WC gives D03 Cu3Sn (at 3 GPa) (remark: doubtful: it includes the strain energy of another functional's geometry) an enthalpy relative to the Pmmn phase of 62.82 meV/atom.